Q: What does HSE06 (partly with r2SCAN force constants) + T-matrix and Boltzmann transport give for Na on C's site in 3C-SiC [F-43m] (charge +3, Na relaxed off the site, no free-carrier scattering) (remark: the same calculation in r2SCAN missed its lab check on dopants that give free carriers; the defect's scattering is probably a little low; from a small supercell, whose images affect the defect strongly; rough, as an atom is too loosely held to be harmonic)?
A: The lattice thermal conductivity at 300 K (1e17 defects/cm³) is 518 W/(m K), the lattice thermal conductivity at 300 K (1e18 defects/cm³) is 466 W/(m K), the lattice thermal conductivity at 300 K (1e19 defects/cm³) is 343 W/(m K) and the lattice thermal conductivity at 300 K (1e20 defects/cm³) is 126 W/(m K).